{"formula": "LaAg3Cl6", "sg": "R-3", "xc": "r2SCAN+rVV10 shifted to the HSE06 gap", "refractive index perpendicular to the c axis at 589 nm": 1.92, "c-axis refractive index at 589 nm": 1.95}
{"formula": "V4WMn3", "sg": "P4/mmm, No. 123", "xc": "r2SCAN meta-GGA", "3d-projected local density of states at the Fermi level per eV per vanadium atom": 0.38, "5d-projected local density of states at the Fermi level per eV per tungsten atom": 0.24, "3d-projected local density of states at the Fermi level per eV per manganese atom": 0.28}
{"formula": "Rb2Mg2S3", "sg": "C2/m, No. 12", "xc": "r2SCAN+rVV10 shifted to the HSE06 gap", "refractive index extrapolated to infinite wavelength": 1.89, "ion-clamped dielectric constant": 3.57, "refractive index n (λ = 589 nm)": 1.95, "zero-frequency electronic birefringence Δn(0)": 0.012, "Δn(589 nm)": 0.016, "Abbe value": 23}
{"formula": "K2SrVB5O12", "sg": "P21, No. 4", "xc": "r2SCAN shifted to the HSE06 gap", "refractive index extrapolated to infinite wavelength": 1.64, "ion-clamped dielectric constant": 2.68, "refractive index n (λ = 589 nm)": 1.66, "zero-frequency electronic birefringence Δn(0)": 0.067, "Δn(589 nm)": 0.072, "Abbe value": 47}
{"formula": "Sr2CuIrO6", "sg": "I4/m, No. 87", "xc": "r2SCAN meta-GGA", "calculated Eg [eV]": 0.55}
{"formula": "GdMgB5O10", "sg": "P21/c, No. 14", "xc": "r2SCAN meta-GGA", "average Bader charge of Gd [e]": 2.28, "average Bader charge of Mg [e]": 1.78, "average Bader charge of B [e]": 2.43, "average Bader charge of O [e]": -1.62}
{"formula": "C13H12O6", "sg": "P21, No. 4", "xc": "r2SCAN+rVV10", "hole effective mass along a [m₀]": 1.8, "hole eff. mass (b direction) [m₀]": 6.6}
{"formula": "D023-VAl3", "xc": "r2SCAN meta-GGA", "EFG Vzz (V) [×10²¹ V/m²]": -2.03, "EFG asymmetry (V)": 0.00, "size of the V NMR quadrupolar coupling CQ [MHz]": 2.55, "highest V NQR frequency [MHz]": 0.547}
{"formula": "IrZn5", "sg": "Cmmm", "xc": "r2SCAN meta-GGA", "shear modulus [GPa]": 46.8, "E-modulus [GPa]": 126, "Poisson coefficient": 0.34, "crystallographic density Dx [g/cm³]": 10.4, "bulk modulus [GPa]": 133, "AU": 1.4}
{"formula": "Na4Sn4(C2O4)3F6", "sg": "P-1", "xc": "r2SCAN + SOC", "magnitude of the valence-band spin splitting [meV]": 0.00, "spin-splitting parameter α of the valence band [eV Å]": 0.00, "magnitude of the conduction-band spin splitting [meV]": 0.00, "spin-splitting strength α in the conduction band [eV Å]": 0.00}
{"formula": "Ti12Al3Sb", "sg": "Pmmm, No. 47", "xc": "r2SCAN meta-GGA", "3d-projected local density of states at the Fermi level per eV per titanium atom": 1.03, "3p-projected local density of states at the Fermi level per eV per aluminum atom": 0.30, "5s-projected local density of states at the Fermi level per eV per antimony atom": 0.017, "5p-projected local density of states at the Fermi level per eV per antimony atom": 0.11}
{"formula": "Li2ZnSe2", "sg": "P3m1", "xc": "r2SCAN+rVV10", "energy above hull (E_hull) [meV/atom]": 35, "cohesive energy of the solid [eV atom⁻¹]": 3.21, "crystallographic density Dx [g/cm³]": 4.20}
{"formula": "Nb7Pt", "sg": "R-3m, No. 166", "xc": "r2SCAN meta-GGA", "mean Nb Bader volume [Å³]": 16.8, "mean Pt Bader volume [Å³]": 22.8}
{"formula": "Sc2CrMn3", "sg": "C2, No. 5", "xc": "r2SCAN meta-GGA", "average Bader charge of Sc [e]": 1.42, "average Bader charge of Cr [e]": -0.53, "average Bader charge of Mn [e]": -0.77}
{"formula": "Fe4Ni3", "sg": "P-1, No. 2", "xc": "r2SCAN meta-GGA", "distance between nearest nickel atoms [angstrom]": 2.47, "shortest Fe–Ni bond length [angstrom]": 2.48}
{"formula": "MnAs2S4", "sg": "C2/m, No. 12", "xc": "r2SCAN+rVV10", "S 3p-band center vs. VBM (occupied states) [eV]": -3.39}
{"formula": "ordered Zn4As2.5P0.5", "sg": "F-43m, No. 216", "xc": "r2SCAN meta-GGA", "EFG Vzz (P) [×10²¹ V/m²]": 0.00}
{"formula": "Pd8Zn3As2", "sg": "Cmmm, No. 65", "xc": "r2SCAN meta-GGA", "unscreened Drude ħω_p [eV]": 3.71, "smallest eigenvalue of the unscreened plasma frequency tensor [eV]": 3.29, "Q_LSP (−ε′/ε″) at 633 nm": 0.37, "αs (opaque sample) [%]": 38, "visible light transmittance of a 10 nm film [%]": 28, "width of the energy range where the principal components of Re ε differ in sign [eV]": 0.00}
{"formula": "Sc9InAl2", "sg": "P4/mmm", "xc": "r2SCAN meta-GGA", "bulk modulus B [GPa]": 66}
{"formula": "Y3PdTe2", "sg": "C2/m, No. 12", "xc": "r2SCAN+rVV10", "interband part of Im ε(ω) at a photon energy of 3 eV": 8.6, "interband part of Im ε(ω) at a photon energy of 5 eV": 11}
{"formula": "La2IrGa12", "sg": "P4/nbm, No. 125", "xc": "r2SCAN meta-GGA", "density of states at the Fermi level with spin-orbit coupling [per eV per atom]": 0.21}
{"formula": "K2CmF6", "sg": "Immm", "xc": "HSE06 hybrid DFT", "calculated Eg (direct) [eV]": 2.40, "calculated Eg (with SOC) [eV]": 2.34}
{"formula": "Ba2CaMgAl2F14", "sg": "C2/c", "xc": "r2SCAN meta-GGA", "pressure coefficient of the band gap dE_g/dP [meV/GPa]": 92.9, "calculated volume deformation potential of the band gap aV [eV]": -6.75, "calculated logarithmic volume derivative of the minimum direct bandgap [eV]": -6.75, "bulk modulus [GPa]": 72.7}
{"formula": "PdAsO4", "sg": "C2/c", "xc": "r2SCAN meta-GGA", "n-type DOS effective mass [m₀]": 14, "effective conduction band density of states (300 K) [cm⁻³]": 1.3e+21, "energy separation to the next conduction band of the same spin [eV]": 0.00, "effective mass of holes [m₀]": 4.2, "valence-band density-of-states effective mass [m₀]": 8.0, "effective valence band density of states (300 K) [cm⁻³]": 5.6e+20}